Formula & Symmetry & Case & Functional & Volume [Å³ per atom] \\
\hline
Al5PAsSb3 & Imm2 & at 1 GPa & PBEsol+D3 & 25.5 \\